Simulation summary

- Be2C3 [Pnnm, orthorhombic]: DFT-r2SCAN static k value 13.0
- AgCuSc2Se4 [I-42m]: HLE17 calculated energy band gap 1.66 eV